Calculated properties

[r²SCAN] F12 Tc1 Tl2 Zn3 in No. 166: volume magnetization μ0M = 0.12 T
[r²SCAN] Ga1 Se8 Ti5 in No. 1: volume magnetization μ0M = 0.15 T, P(EF) = 33 %
[r²SCAN+rVV10] C1 Co2 La6 in No. 12: volume magnetization μ0M = 0.021 T, P(EF) = 6 %
[r²SCAN+rVV10] Cl10 Cs3 O1 Ta2 in No. 139: volume magnetization μ0M = 0.024 T